First-principles data

With PBE with spin-orbit coupling, by independent particles and with the shift to HSE06's gap, at 589 nm, we obtain for the lead thorium fluoride PbThF$_8$ (P-1) (gap: HSE06, wavelength: 589, thickness: 500) a SOC-included sub-direct-gap refractive index at 589 nm of 1.71 and a birefringence at 589 nm (if below the direct band gap, with SOC) of 0.025.